Calculated properties

Ti3PN (Cmcm) by r2SCAN => bulk modulus B 202 GPa